DFT results

We ran r2SCAN+rVV10//rev-vdW-DF2 on the decomposition of surface-bound HCOOH to surface-bound HCOO and H on Mo(321) with 3.0 coadsorbed (CH3)3CN per nm² (1.67 nm² cell) (remark: the same calculation in rev-vdW-DF2 missed its lab check on clean surfaces' barriers; the layer has a lower arrangement that the search missed; counts from the reactant's rearranged layer; the search may have missed a lower arrangement of the layer; the clean surface's cell may differ in width) and found that its energy of the transition state less that on the clean surface, both relative to the gas is 0.18 eV.